First-principles data

* Fe₂Sn (Pnma): r²SCAN per-atom electron population of the occupied Fe(3d) states 6.8, normalized first moment of the occupied Fe 3d projected density of states about E_F -2.84 eV, per-atom electron population of the occupied Sn(5s) states 1.5, normalized first moment of the occupied Sn 5s projected density of states about E_F -8.35 eV, per-atom electron population of the occupied Sn(5p) states 3.1, normalized first moment of the occupied Sn 5p projected density of states about E_F -4.16 eV
* Th₄UO₁₀ (R-3m): r²SCAN+U per-atom electron population of the occupied U(5f) states 2.7, band center ε_5f − E_VBM of occupied U states -1.10 eV, per-atom electron population of the occupied O(2p) states 4.7, band center ε_2p − E_VBM of occupied O states -3.84 eV
* ZnZrTe2 (Amm2): r²SCAN per-atom electron population of the occupied Zn(3d) states 10, normalized first moment of the occupied Zn 3d projected density of states about E_F -7.72 eV, per-atom electron population of the occupied Zr(4d) states 3.2, normalized first moment of the occupied Zr 4d projected density of states about E_F -2.82 eV, per-atom electron population of the occupied Te(5s) states 1.8, normalized first moment of the occupied Te 5s projected density of states about E_F -12.13 eV
* Tl₄Pr₃DyS₈ (R-3m): r²SCAN+rVV10 per-atom electron population of the occupied Tl(6s) states 1.9, band center ε_6s − E_VBM of occupied Tl states -4.50 eV, per-atom electron population of the occupied Tl(6p) states 0.9, per-atom electron population of the occupied Pr(5d) states 1.8, per-atom electron population of the occupied Dy(5d) states 1.8, per-atom electron population of the occupied S(3p) states 4.7
* MnP₂O₇ (P6₃/m): r²SCAN+U per-atom electron population of the occupied Mn(3d) states 4.7, band center ε_3d − E_VBM of occupied Mn states -4.04 eV, per-atom electron population of the occupied P(3p) states 1.1, band center ε_3p − E_VBM of occupied P states -5.35 eV, per-atom electron population of the occupied O(2p) states 5.0, band center ε_2p − E_VBM of occupied O states -2.87 eV
* KFeCl2F (P4/mmm): r²SCAN+U per-atom electron population of the occupied K(3p) states 6.0, band center ε_3p − E_VBM of occupied K states -12.43 eV, per-atom electron population of the occupied Fe(3d) states 6.2, band center ε_3d − E_VBM of occupied Fe states -3.30 eV, per-atom electron population of the occupied Cl(3p) states 5.7, band center ε_3p − E_VBM of occupied Cl states -2.42 eV
* BaPd2Ga (P63/mmc): r²SCAN per-atom electron population of the occupied Ga(4p) states 2.4, normalized first moment of the occupied Ga 4p projected density of states about E_F -2.71 eV
* YCo₂NiGa₄ (R-3m): r²SCAN per-atom electron population of the occupied Ga(4s) states 1.1, normalized first moment of the occupied Ga 4s projected density of states about E_F -7.15 eV, per-atom electron population of the occupied Ga(4p) states 2.4, normalized first moment of the occupied Ga 4p projected density of states about E_F -3.78 eV
* La₂Rh₆SnB (R-3m): r²SCAN per-atom electron population of the occupied La(5d) states 2.0, normalized first moment of the occupied La 5d projected density of states about E_F -2.45 eV, per-atom electron population of the occupied La(4f) states 0.2, normalized first moment of the occupied La 4f projected density of states about E_F -1.61 eV, per-atom electron population of the occupied Rh(4d) states 8.3, normalized first moment of the occupied Rh 4d projected density of states about E_F -2.21 eV
* K₂BiF₈ (C2/m): r²SCAN per-atom electron population of the occupied F(2p) states 5.5, band center ε_2p − E_VBM of occupied F states -2.25 eV
* SnTaS₂ (P-6m2): r²SCAN per-atom electron population of the occupied Sn(5s) states 1.7, normalized first moment of the occupied Sn 5s projected density of states about E_F -6.60 eV, per-atom electron population of the occupied Sn(5p) states 2.1, normalized first moment of the occupied Sn 5p projected density of states about E_F -3.66 eV, per-atom electron population of the occupied Ta(5d) states 4.0, per-atom electron population of the occupied S(3p) states 4.5
* LaRhCuZn (R3m): r²SCAN per-atom electron population of the occupied La(5d) states 2.3, normalized first moment of the occupied La 5d projected density of states about E_F -2.32 eV, per-atom electron population of the occupied La(4f) states 0.2, normalized first moment of the occupied La 4f projected density of states about E_F -1.93 eV, per-atom electron population of the occupied Rh(4d) states 8.6, normalized first moment of the occupied Rh 4d projected density of states about E_F -2.24 eV
* SrCaCu₂Sb₂ (P-3m1): r²SCAN per-atom electron population of the occupied Cu(3d) states 9.8, normalized first moment of the occupied Cu 3d projected density of states about E_F -3.49 eV, per-atom electron population of the occupied Sb(5s) states 1.7, normalized first moment of the occupied Sb 5s projected density of states about E_F -10.21 eV, per-atom electron population of the occupied Sb(5p) states 4.7, normalized first moment of the occupied Sb 5p projected density of states about E_F -3.20 eV
* SrZr₂Pt₂ (I4/mmm): r²SCAN per-atom electron population of the occupied Zr(4d) states 3.2, normalized first moment of the occupied Zr 4d projected density of states about E_F -2.50 eV, per-atom electron population of the occupied Pt(5d) states 8.9, normalized first moment of the occupied Pt 5d projected density of states about E_F -4.26 eV
* La2AgGa7 (P4mm): r²SCAN per-atom electron population of the occupied Ga(4s) states 1.1, normalized first moment of the occupied Ga 4s projected density of states about E_F -6.75 eV, per-atom electron population of the occupied Ga(4p) states 2.1, normalized first moment of the occupied Ga 4p projected density of states about E_F -3.55 eV
* NaLiCeF6 (P-31c): r²SCAN per-atom electron population of the occupied Ce(5d) states 1.2, band center ε_5d − E_VBM of occupied Ce states -1.93 eV, per-atom electron population of the occupied Ce(4f) states 0.8, band center ε_4f − E_VBM of occupied Ce states -0.77 eV, per-atom electron population of the occupied F(2p) states 5.5, band center ε_2p − E_VBM of occupied F states -1.02 eV
* CaZn (Pnma): r²SCAN per-atom electron population of the occupied Zn(3d) states 10, normalized first moment of the occupied Zn 3d projected density of states about E_F -7.35 eV
* Pt₃BBi (C2/m): r²SCAN per-atom electron population of the occupied Pt(5d) states 8.9, normalized first moment of the occupied Pt 5d projected density of states about E_F -3.73 eV, per-atom electron population of the occupied B(2p) states 2.5, normalized first moment of the occupied B 2p projected density of states about E_F -5.36 eV, per-atom electron population of the occupied Bi(6s) states 1.9, normalized first moment of the occupied Bi 6s projected density of states about E_F -11.17 eV
* TlPuWO₆ (Imma): r²SCAN+U per-atom electron population of the occupied Tl(6s) states 1.9, band center ε_6s − E_VBM of occupied Tl states -3.49 eV, per-atom electron population of the occupied Tl(6p) states 0.3, band center ε_6p − E_VBM of occupied Tl states -2.73 eV, per-atom electron population of the occupied Pu(6d) states 1.5, band center ε_6d − E_VBM of occupied Pu states -3.51 eV
* ErCo(CN)6·4H2O (Cmcm): r²SCAN+rVV10 per-atom electron population of the occupied Er(5d) states 1.3, band center ε_5d − E_VBM of occupied Er states -3.37 eV, per-atom electron population of the occupied Co(3d) states 7.6, band center ε_3d − E_VBM of occupied Co states -1.73 eV, per-atom electron population of the occupied C(2p) states 2.5, band center ε_2p − E_VBM of occupied C states -2.85 eV
* GeVO4 (Cmmm): r²SCAN+U per-atom electron population of the occupied Ge(4s) states 0.6, band center ε_4s − E_VBM of occupied Ge states -8.76 eV, per-atom electron population of the occupied Ge(4p) states 0.9, band center ε_4p − E_VBM of occupied Ge states -5.80 eV, per-atom electron population of the occupied V(3d) states 2.9, band center ε_3d − E_VBM of occupied V states -3.31 eV
* Th₄Pt₃Au (Imm2): r²SCAN per-atom electron population of the occupied Au(5d) states 9.4, normalized first moment of the occupied Au 5d projected density of states about E_F -5.65 eV
* bonattite (CuSO₄·3H₂O): r²SCAN+U per-atom electron population of the occupied O(2p) states 5.0, band center ε_2p − E_VBM of occupied O states -3.56 eV
* Sc₈CP₃Se₄ (R-3m): r²SCAN per-atom electron population of the occupied Se(4p) states 4.8, normalized first moment of the occupied Se 4p projected density of states about E_F -4.45 eV
* Y₄Bi₂TeSe (P2/m): r²SCAN+rVV10 per-atom electron population of the occupied Y(4d) states 2.1, per-atom electron population of the occupied Bi(6s) states 1.6, normalized first moment of the occupied Bi 6s projected density of states about E_F -11.48 eV, per-atom electron population of the occupied Bi(6p) states 3.9, normalized first moment of the occupied Bi 6p projected density of states about E_F -2.88 eV, per-atom electron population of the occupied Te(5s) states 1.6
* Cs₂ZrMo₃O₁₂ (C2/c): r²SCAN per-atom electron population of the occupied Cs(5p) states 6.0, band center ε_5p − E_VBM of occupied Cs states -5.42 eV, per-atom electron population of the occupied Zr(4d) states 1.7, band center ε_4d − E_VBM of occupied Zr states -3.00 eV, per-atom electron population of the occupied Mo(4d) states 3.4, band center ε_4d − E_VBM of occupied Mo states -3.34 eV
* Sr₄MgSi₂N₆ (Fddd): r²SCAN per-atom electron population of the occupied Si(3p) states 1.1, band center ε_3p − E_VBM of occupied Si states -3.76 eV, per-atom electron population of the occupied N(2p) states 4.7, band center ε_2p − E_VBM of occupied N states -2.07 eV
* K₃H₅P₄O₁₄ (C2/c): r²SCAN per-atom electron population of the occupied K(3p) states 6.0, band center ε_3p − E_VBM of occupied K states -10.47 eV, per-atom electron population of the occupied H(1s) states 0.4, band center ε_1s − E_VBM of occupied H states -7.33 eV, per-atom electron population of the occupied P(3p) states 1.1, band center ε_3p − E_VBM of occupied P states -5.11 eV
* C6H4AgN3O3 (P21/c): r²SCAN+rVV10 per-atom electron population of the occupied N(2p) states 3.0, band center ε_2p − E_VBM of occupied N states -5.61 eV, per-atom electron population of the occupied H(1s) states 0.7, band center ε_1s − E_VBM of occupied H states -6.35 eV
* Mg₄InBi (P4/mmm): r²SCAN per-atom electron population of the occupied In(5s) states 1.6, normalized first moment of the occupied In 5s projected density of states about E_F -6.15 eV, per-atom electron population of the occupied In(5p) states 4.3, normalized first moment of the occupied In 5p projected density of states about E_F -1.99 eV, per-atom electron population of the occupied Bi(6s) states 1.9, normalized first moment of the occupied Bi 6s projected density of states about E_F -11.58 eV
* Ba8Bi4O17 (Cm): r²SCAN per-atom electron population of the occupied Ba(5p) states 5.9, band center ε_5p − E_VBM of occupied Ba states -11.60 eV, per-atom electron population of the occupied Bi(6s) states 1.2, band center ε_6s − E_VBM of occupied Bi states -8.97 eV, per-atom electron population of the occupied Bi(6p) states 1.2, band center ε_6p − E_VBM of occupied Bi states -4.12 eV
* CuZn₂MnSe₄ (I-42m): r²SCAN per-atom electron population of the occupied Se(4p) states 5.0, normalized first moment of the occupied Se 4p projected density of states about E_F -2.93 eV